Computed values

1. LaScPt2Zn [I-4m2], on the lattice of SrScPt2Zn: r²SCAN+SOC calculated band gap 0.0 eV
2. ZrTiPt [#129]: SCAN calculated band gap 0.0 eV